the gas-phase protolysis In(CH3)2F + HF → In(CH3)F2 + CH4
functional: transition-state theory with Eckart tunneling on ωB97M-V//ωB97X-D3(BJ)
remark: this method missed its lab check on rates
log₁₀ of the rate coefficient in cm³ molecule⁻¹ s⁻¹ at 100 °C in the high-pressure limit: -17.1
log₁₀ of the rate coefficient in cm³ molecule⁻¹ s⁻¹ at 200 °C in the high-pressure limit: -16.2
log₁₀ of the rate coefficient in cm³ molecule⁻¹ s⁻¹ at 300 °C in the high-pressure limit: -15.6
log₁₀ of the rate coefficient in cm³ molecule⁻¹ s⁻¹ at 400 °C in the high-pressure limit: -15.1

the gas-phase ligand exchange Ti(CH3)Cl3 + SiH2I2 → TiCl3I + SiH2ICH3
functional: transition-state theory with Eckart tunneling on r2SCAN-D4//ωB97X-D3(BJ)
remark: not checked against measurements
log₁₀ of the rate coefficient in cm³ molecule⁻¹ s⁻¹ at 100 °C in the high-pressure limit: -30.8
log₁₀ of the rate coefficient in cm³ molecule⁻¹ s⁻¹ at 200 °C in the high-pressure limit: -27.8
log₁₀ of the rate coefficient in cm³ molecule⁻¹ s⁻¹ at 300 °C in the high-pressure limit: -25.8
log₁₀ of the rate coefficient in cm³ molecule⁻¹ s⁻¹ at 400 °C in the high-pressure limit: -24.4

homogeneous gas-phase protolytic reaction between Al(CH3)Cl2 and HCl producing AlCl3 and CH4
functional: transition-state theory with Eckart tunneling on CCSD(T)//ωB97X-D3(BJ)
remark: the same calculation in ωB97M-V missed its lab check on rates
log₁₀ of the rate coefficient in cm³ molecule⁻¹ s⁻¹ at 100 °C in the high-pressure limit: -16.6
log₁₀ of the rate coefficient in cm³ molecule⁻¹ s⁻¹ at 200 °C in the high-pressure limit: -16.0
log₁₀ of the rate coefficient in cm³ molecule⁻¹ s⁻¹ at 300 °C in the high-pressure limit: -15.5
log₁₀ of the rate coefficient in cm³ molecule⁻¹ s⁻¹ at 400 °C in the high-pressure limit: -15.1

ligand-exchange pathway from ReF6 + SiCl4 to ReClF5 + SiCl3F in the gas phase
functional: transition-state theory with Eckart tunneling on PW6B95-D3(BJ)//ωB97X-D3(BJ)
remark: not checked against measurements; strong spin-orbit coupling is left out
log₁₀ of the rate coefficient in cm³ molecule⁻¹ s⁻¹ at 100 °C in the high-pressure limit: -31.2
log₁₀ of the rate coefficient in cm³ molecule⁻¹ s⁻¹ at 200 °C in the high-pressure limit: -27.8
log₁₀ of the rate coefficient in cm³ molecule⁻¹ s⁻¹ at 300 °C in the high-pressure limit: -25.5
log₁₀ of the rate coefficient in cm³ molecule⁻¹ s⁻¹ at 400 °C in the high-pressure limit: -23.9

gas-phase insertion Ti(CH3)2Cp2 + SiF2 → Ti(SiF2CH3)(CH3)Cp2
functional: transition-state theory with Eckart tunneling on r2SCAN-D4//ωB97X-D3(BJ)
remark: the same calculation in ωB97M-V missed its lab check on rates; may be far slower at low pressure
log₁₀ of the rate coefficient in cm³ molecule⁻¹ s⁻¹ at 100 °C in the high-pressure limit: -14.8
log₁₀ of the rate coefficient in cm³ molecule⁻¹ s⁻¹ at 200 °C in the high-pressure limit: -14.9
log₁₀ of the rate coefficient in cm³ molecule⁻¹ s⁻¹ at 300 °C in the high-pressure limit: -15.0
log₁₀ of the rate coefficient in cm³ molecule⁻¹ s⁻¹ at 400 °C in the high-pressure limit: -15.0

gas-phase protonolysis V(N(CH3)2)4 + HCOOH → V(N(CH3)2)3(HCOO) + HN(CH3)2
functional: transition-state theory with Eckart tunneling on PW6B95-D3(BJ)//ωB97X-D3(BJ)
remark: the same calculation in ωB97M-V missed its lab check on rates; overstated, as the saddle lies below the reactants
log₁₀ of the rate coefficient in cm³ molecule⁻¹ s⁻¹ at 100 °C in the high-pressure limit: -11.9
log₁₀ of the rate coefficient in cm³ molecule⁻¹ s⁻¹ at 200 °C in the high-pressure limit: -12.6
log₁₀ of the rate coefficient in cm³ molecule⁻¹ s⁻¹ at 300 °C in the high-pressure limit: -13.0
log₁₀ of the rate coefficient in cm³ molecule⁻¹ s⁻¹ at 400 °C in the high-pressure limit: -13.3

the gas-phase oxidative addition RhCl3 + H2O → RhH(OH)Cl3
functional: transition-state theory with Eckart tunneling on ωB97M-V//ωB97X-D3(BJ)
remark: this method missed its lab check on rates; a ground state's spin is unsure; needs a change of spin, so may be far slower; may be far slower at low pressure; a path in another spin may be far faster
log10 of the HPL rate coefficient (cm³ molecule⁻¹ s⁻¹) on the triplet PES at 100 °C: -34.4
log10 of the HPL rate coefficient (cm³ molecule⁻¹ s⁻¹) on the triplet PES at 200 °C: -29.8
log10 of the HPL rate coefficient (cm³ molecule⁻¹ s⁻¹) on the triplet PES at 300 °C: -26.7
log10 of the HPL rate coefficient (cm³ molecule⁻¹ s⁻¹) on the triplet PES at 400 °C: -24.5

homogeneous gas-phase protolytic reaction between WO(OH)3F and H2O producing WO(OH)4 and HF
functional: transition-state theory with Eckart tunneling on PW6B95-D3(BJ)//ωB97X-D3(BJ)
remark: the same calculation in ωB97M-V missed its lab check on rates
log₁₀ of the rate coefficient in cm³ molecule⁻¹ s⁻¹ at 100 °C in the high-pressure limit: -16.7
log₁₀ of the rate coefficient in cm³ molecule⁻¹ s⁻¹ at 200 °C in the high-pressure limit: -16.0
log₁₀ of the rate coefficient in cm³ molecule⁻¹ s⁻¹ at 300 °C in the high-pressure limit: -15.6
log₁₀ of the rate coefficient in cm³ molecule⁻¹ s⁻¹ at 400 °C in the high-pressure limit: -15.3